Computed values

1. monoclinic Al1 O4 Ta1 in #12: r²SCAN minimum matching area on Si(111) within 2% lattice mismatch 39 Å², lattice mismatch strain with Si(111) at the best simple match 1.9 %
2. Fe3In in Pmmn: r²SCAN minimum matching area on Si(111) within 2% lattice mismatch 116 Å², lattice mismatch strain with Si(111) at the best simple match 8.8 %